Calculated properties

According to r2SCAN, La6Ni6P17 (space group I-43m) has a rms displacement along one axis at 298 K (La) of 0.079 Å, a rms displacement along one axis at 298 K (Ni) of 0.076 Å and a rms displacement along one axis at 298 K (P) of 0.074 Å.